formula, space group, case, functional, remark, result
pseudomorphic Ir/Re(0001), -, 3 monolayers, r²SCAN+rVV10, -, "WF 5.63 eV; nearest-neighbor distance from the first layer to substrate Re 2.67 Å; QTAIM (Bader) charge per atom of the first layer -0.24 e; layer-resolved Hirshfeld spin moment per atom of the top layer, absolute value 0.00 Bohr magnetons; d-band center of the topmost atomic layer (EF = 0) -2.24 eV"
bond scission in CHCC* giving CH* and C2* on C49-TiSi2(021) terminated by Si atoms (lattice constants a < c < b), -, -, rev-vdW-DF2, -, "d(C–C) at the saddle point for the bond being cleaved 2.12 Å; absolute value of the transition-state imaginary frequency, frozen slab 337 cm^-1; net charge on the adsorbate at the saddle point (Bader partitioning) -3.16 e; ΔZPE‡ (forward) -0.09 eV"
"a 5-atom In cluster on a free monolayer of MoS2, with one top S in 16 missing", -, "lowest form found, unreacted with the surface", r²SCAN+rVV10, this method missed its lab check; each separated part has a vacancy of its own; the flat form isn't level, energy per atom to break the cluster up completely into isolated adatoms on the surface -0.36 eV; detachment energy of one atom to an isolated adatom -0.69 eV; energy cost of dividing into two surface-bound clusters with 3 and 2 atoms -0.71 eV
"fluorinated α-Al2O3(0001), with 15.3 F per nm²", -, "reaction Al(Me2amd)* + 2 F* → Al vacancy + AlF2(Me2amd)(g) (Me2amd = N,N'-dimethylacetamidinate) at a top Al atom (originally bonded to 3 O and 3 F), 1.37 nm² cell", r²SCAN+rVV10, not checked against measurements, desorption energy of the volatile etch product 2.19 eV
the gas-phase dissociative ionization e⁻ + MgCl(NMe2) → Mg(NMe2)⁺ + Cl + 2 e⁻, -, -, r²SCAN-D4//ωB97X-D3(BJ), not checked against measurements; a ground state's spin is unsure, thermodynamic threshold (T = 0 K) 11.47 eV
bare Pt(111) slab, -, "reaction MoO2Cl2 → MoO2Cl* + Cl* at a full inhibitor layer of (dimethylamino)trimethylsilane (bound by SiMe3(NMe2) → SiC5H14N* + ½ H2; 1.8 per nm²), 1.67 nm² cell, gas at 10 Pa", transition-state theory on optB88-vdW//r²SCAN+rVV10, not checked against measurements; with estimated vibrations, "decadic logarithm of the rate coefficient in s⁻¹ for reaction out of the adsorbed state at 400 °C 12.8; log10 of the back-reaction rate constant in s⁻¹ at 400 °C 12.2; log10(forward TOF / s⁻¹) at 400 °C, without the back reaction 4.1"
the product complex of the gas-phase protolysis Ir(EtCp)(cod) + HI → Ir(cod)I + EtCpH, -, "singlet; EtCpH: 1-ethylcyclopentadiene, cod: 1,5-cyclooctadiene", ωB97X-D3(BJ), -, "entropy difference ΔS vs. free reactants (298 K, 1 bar) -163.8 J/(mol K); total Hirshfeld charge of the reactant 1 fragment 0.21 e"
Mo_1 on Ru(10-10), -, -, r²SCAN+rVV10, this method missed its lab check on metal adatoms; the slab's magnetism may be an artefact, "adatom adsorption energy, E_ads = E(slab+atom) − E(slab) − E(atom) -5.216 eV"
4H-SiC, P63mc, "interstitial W, 4H polytype, charge +1, spin 1/2, about C3v symmetry, nucleus: W with 6 C at 2.19 to 2.31 Å and 6 Si at 2.21 to 2.55 Å, part of the defect and with the most spin", DFT-HSE06, "transition-metal guests' couplings missed their lab check; the orbital term is left out, and may be large; the isotropic part lacks core polarization; in a test radical the isotropic part was over 25% off the all-electron value", dipolar hyperfine constant T(¹⁸³W) (A∥ = A_iso + 2T) 17.6 MHz
wurtzite AlN with Y on 33.3% of the cation sites, -, "(0001) film at -2% biaxial strain, one quasi-random Al32Y16N48 cell, single domain", DFT-PBEsol, the same calculation in r2SCAN+rVV10 missed its lab check, "d33,f (clamped film, out-of-plane) 7.20 pm/V"
dimethylamine adsorbed on an adsorbate-free Co(0001) surface, -, "coverage 1.19 per nm², intact", vdW-DF2, -, shortest adsorbate–surface N–Co distance 2.26 Å
gaseous Rh(SiH3)(CO)⁻, -, "doublet, anion of: carbonyl(silyl)rhodium", ωB97X-D3(BJ), -, stockholder (Hirshfeld) charge on Rh -0.14 e; q_Hirshfeld(SiH3) -0.55 e; q_Hirshfeld(CO) -0.32 e; spin population (Hirshfeld) of the rhodium atom 1.05; silyl Hirshfeld spin population 0.01; unpaired spin population on the carbon monoxide ligand from Hirshfeld analysis -0.06
an isolated pair of neutral Ne and Te atoms, -, "lowest electronic state found, relative to the separate atoms", scalar-relativistic PBE0, not checked against measurements, pair interaction energy at an interatomic distance of 0.2 Å 9385.8 eV; pair interaction energy at an interatomic distance of 0.25 Å 5780.2 eV; pair interaction energy at an interatomic distance of 0.3 Å 3824.3 eV; pair interaction energy at an interatomic distance of 0.35 Å 2667.2 eV; pair interaction energy at an interatomic distance of 0.4 Å 1906.5 eV; pair interaction energy at an interatomic distance of 0.45 Å 1377.6 eV
clean rutile-TiO2(110) slab, -, "surface Ti atom (bonded to 5 O, and to N of the adsorbate; 1.1 Å below the adsorbate-free surface's top heavy atom) beside the adsorbed product of the step Hf(NMe2)4 → Hf(NMe2)3* + NMe2*, coverage 0.87 per nm²", r²SCAN ΔSCF on r²SCAN+rVV10 geometries, "its lab check passed, but had no case like this; the product may have lower forms; less sure for a transition metal in a compound", initial-state term of ΔEB(Ti 2p3/2) relative to the substrate line 0.16 eV
"silanol-terminated SiO2(101) in the α-cristobalite structure, αOH = 4.9 OH/nm² (single silanols only)", -, "reaction O-H* + SiPh(OMe)3 → O-Si(OMe)3* + C6H6 (first ligand exchange), 1.63 nm² cell", rev-vdW-DF2//r²SCAN+rVV10, r2SCAN+rVV10 missed its lab check on barriers, Ea (relative to the adsorbed state) 1.60 eV; ETS relative to separated reactants 0.58 eV; reverse activation energy from the adsorbed products 2.57 eV; overall kinetic barrier for reaction and desorption (largest cumulative climb between any state and a later one) 1.60 eV
Mo2N, I41/amd, "vacancy-mediated migration of Ag, on Mo's site, paired with a vacancy of Mo", DFT-r2SCAN, "not checked against measurements; the host's order may not be its lowest; the perfect host can distort, which makes this less sure; may not be converged with the cell's size", "Eb(solute–vacancy), with Eb > 0 for attraction 0.44 eV"
gas-phase dissociative ionization e⁻ + TaCl5(NMe3) → TaCl4(NMe3) + Cl⁺ + 2 e⁻, -, -, B2GP-PLYP-D3(BJ)//ωB97X-D3(BJ), not checked against measurements, thermodynamic threshold (T = 0 K) 16.49 eV
monoclinic HfO2, P21/c, "interstitial Co, net spin 2 μB at charge +1 and 1 μB at charge 0, in a metastable form at charge 0", DFT-HSE06, such energies were too low in their lab check, E_abs for electron photoemission to the conduction band from q = 0 (vertical) 1.99 eV
"bare, unpassivated (100) TiN", -, "surface N atom (bonded to 5 Ti, and to Si of the adsorbate; 0.2 Å above the adsorbate-free surface's top heavy atom) beside reacted SiMe3Cl (split into C3H9Si (on N and Ti) and Cl (on Ti)), coverage 0.86 per nm²", r²SCAN on r²SCAN+rVV10 geometries, other products may be lower, "N Bader charge (ground state) -2.09 e; Bader atomic charge q(N) in the core-hole final state, hole charge counted -1.67 e"
neutral Mn atom interacting with a neutral Kr atom in vacuum, -, "lowest electronic state found, positive if the Kr end is positive", scalar-relativistic r²SCAN, -, dipole moment function μ(R) at R = 0.25 Å 0.07 D; dipole moment function μ(R) at R = 0.3 Å 1.22 D; dipole moment function μ(R) at R = 0.35 Å 0.55 D; dipole moment function μ(R) at R = 0.4 Å 2.56 D; dipole moment function μ(R) at R = 0.45 Å 3.39 D; dipole moment function μ(R) at R = 0.5 Å 2.04 D
gaseous [TaEt5]2, -, -, PBE0-D3(BJ), -, "shortest centre–ligand Ta–C bond length 2.159 Å; longest tantalum-carbon distance from centre to ligand 2.187 Å; q(Ta) of the central atom, IAO 1.48 e; Q_Bader of the central Ta 2.30 e; through-space distance between the two central atoms 5.607 Å"
amorphous In-Ga-Zn oxide (In:Ga:Zn = 4:1:1), -, "O atom (bonded to 3 In and 1 Ga; 3.92 Å from the defect) at an O vacancy holding one H (charge -1; as H on metal; the missing O was bonded to 3 In and 1 Ga; nearest metals In at 1.6 Å, In at 1.7 Å, In at 2.5 Å, In at 3.3 Å and In at 3.4 Å)", DFT-r2SCAN, "not checked against measurements; a learned potential made the glass; it may ionize in a larger cell; metals trap two of the electrons, and in HSE06 such forms are almost never as stable as charge +1; without the cell's charged background, about 0.2 eV higher per unit of positive charge; with the core hole its sign may differ", "initial-state ΔBE(O 1s) vs. the O mean in the defect-free film 0.21 eV; O 1s BE shift (initial state only, same atom, defective minus pristine) 0.16 eV"
Ca-substituted polar orthorhombic ZrO2 with Ca on 3.12% of cation sites and 1.56% of the O sites vacant to compensate it, -, "clamped to the polar phase's (111) plane at -1% biaxial strain, in its own lowest orientation, one quasi-random Zr31CaO63 cell", r²SCAN+rVV10, not checked against measurements, shortest lattice parameter of the pseudocubic cell 5.049 Å; second-longest pseudocubic lattice parameter 5.087 Å; longest pseudocubic axis 5.250 Å
amorphous InGaZnO4 of low density (5.53 g/cm³), -, "Zn atom (bonded to 4 O; 3.28 Å from the defect) at an O vacancy (charge 0; the missing O was bonded to 1 Ga and 2 Zn; nearest metals Zn at 1.7 Å, Ga at 1.9 Å, Zn at 2.5 Å, Zn at 3.3 Å and Ga at 3.8 Å)", DFT-r2SCAN, not checked against measurements; a learned potential made the glass; it may ionize in a larger cell; with the core hole its sign may differ, "initial-state ΔBE(Zn 1s) vs. the Zn mean in the defect-free film -0.49 eV; Zn 1s BE shift (initial state only, same atom, defective minus pristine) -0.09 eV"